DFT results

- amorphous InGaZnO4, Zn atom (bonded to 5 O; 3.06 Å from the defect) at an O vacancy holding one H (charge +1; as H on metal; the missing O was bonded to 1 In and 2 Zn; nearest metals Zn at 2.0 Å, In at 2.1 Å, Zn at 2.3 Å, Ga at 2.8 Å and Ga at 3.0 Å): HSE06 on r2SCAN geometries (remark: such values missed their lab check; a learned potential made the glass; the sign means little, as η is near 1) ⁶⁷Zn quadrupole coupling constant (C_Q) -24.4 MHz